Simulation summary

* CaNbO₂ (R3̄m): PBEsol density of states within about 0.4 eV of the Fermi level 0.290 states/eV per atom, highest zone-centre vibration of the computed cell 509.7 cm⁻¹
* Zr₅Se₆Te₄ (P3̄m1): rVV10 density of states within about 0.4 eV of the Fermi level 0.298 states/eV per atom
* CoCu₆Al₇ (P2/m), +1.5% equibiaxial strain in (001): HSE06 (remark: doubtful: the k-mesh, or the interpolation on it, may be too coarse) density of states within about 0.4 eV of the Fermi level 0.192 states/eV per atom
* Sr₉Cd₄Bi₉ (Pbam), +2% biaxial strain parallel to (010), zero out-of-plane strain: MGGAC density of states within about 0.4 eV of the Fermi level 0.294 states/eV per atom
* GeIrF₆ (R3̄): PBEsol (remark: doubtful: this method may have relaxed the cell to another structure than the given one) density of states within about 0.4 eV of the Fermi level 0.614 states/eV per atom
* Sc₂Ni₁₁AuIn₂ (I4/mmm): r2SCAN density of states within about 0.4 eV of the Fermi level 0.658 states/eV per atom, spin polarisation near the Fermi level -43.51 %, largest spin moment on one atom 0.309 μB
* ZrNbFe₂P₂ (Pmn2₁), shear strain of +3% between the [001] and [010] directions: r2SCAN (remark: doubtful: the average over energy may be far from the value at the Fermi level itself, and can even change the other way) density of states within about 0.4 eV of the Fermi level 0.587 states/eV per atom
* RuCo₃Si₈ (Cmmm): LDA density of states within about 0.4 eV of the Fermi level 0.412 states/eV per atom
* NbPt₄Se₈Te₂ (P3m1), +1.6% equibiaxial strain in (0001): r2SCAN+D3(BJ) density of states within about 0.4 eV of the Fermi level 0.335 states/eV per atom, energy relative to the unstrained cell 5.224 meV/atom, mean in-plane stress, positive in tension 2.296 GPa
* Pd₃Te₈ (R3̄), +2.4% strain applied along the [0001] axis: HSE06 density of states within about 0.4 eV of the Fermi level 0.428 states/eV per atom
* CSi₂ (P3m1): LDA density of states within about 0.4 eV of the Fermi level 0.197 states/eV per atom
* InPbBi (Pnma): r2SCAN (remark: doubtful) density of states within about 0.4 eV of the Fermi level 0.462 states/eV per atom
* Mn₂B (Fddd), shear strain of +3.6% between the [001] and [100] directions: r2SCAN-L density of states within about 0.4 eV of the Fermi level 0.993 states/eV per atom
* Sn₂As₂Se₅ (P3̄m1), P3̄m1 site ordering, fraction of unlike pairs = 0%: r2SCAN+rVV10 density of states within about 0.4 eV of the Fermi level 0.385 states/eV per atom, energy relative to the P-3m1 order with 29% unlike pairs 31.97 meV/atom
* Ti3Co3RuAl (C2221): BEEF-vdW density of states within about 0.4 eV of the Fermi level 0.718 states/eV per atom, spin polarisation near the Fermi level 33.33 %, largest spin moment on one atom 0.842 μB
* CrAu₂Ni (I4̄m2): r2SCAN density of states within about 0.4 eV of the Fermi level 0.822 states/eV per atom, largest spin moment on one atom 3.602 μB
* W2CrTe4Se2 (P3m1), spins alternating (10-10) planes: rev-vdW-DF2 density of states within about 0.4 eV of the Fermi level 0.367 states/eV per atom, largest spin moment on one atom 1.822 μB
* Zr₂WTiTe₈ (C2/m), -4.5% equibiaxial strain in (100): rev-vdW-DF2 density of states within about 0.4 eV of the Fermi level 0.602 states/eV per atom, mean in-plane stress, positive in tension -4.446 GPa
* TaTi₃O₈ (R3̄): r2SCAN density of states within about 0.4 eV of the Fermi level 0.417 states/eV per atom, spin polarisation near the Fermi level 67.75 %, shear modulus (Hill average) 89.48 GPa, Young's modulus (Hill average) 240.9 GPa, elastic constant C11 408.8 GPa, elastic constant C12 209.4 GPa
* CuIrAl₁₀ (Pmmm), shear strain of +2.25% between the [010] and [001] directions: v2-sregTM density of states within about 0.4 eV of the Fermi level 0.333 states/eV per atom
* Hf4SnSe8Te2 (P3m1): HSE06 density of states within about 0.4 eV of the Fermi level 0.076 states/eV per atom
* Ag2CuAu9 (C2/m): PBEsol (remark: doubtful) density of states within about 0.4 eV of the Fermi level 0.278 states/eV per atom
* Pd6Ni2AgSn3 (C2/m): r2SCAN density of states within about 0.4 eV of the Fermi level 0.355 states/eV per atom
* HgInGa4Te8 (P-42m): HSE06 density of states within about 0.4 eV of the Fermi level 0.292 states/eV per atom